Computed values

## AgAuSb in P4/nmm, No. 129, in the unit cell of MnAuSb
LDA results
average distance from each atom to its closest neighbor: 2.673 angstrom
average distance from the Ag site to its 6 nearest neighbors: 2.705 angstrom

## Cd2SnGeO6 in R3, No. 146
PBE results
volume per atom: 11.8 Å^3/atom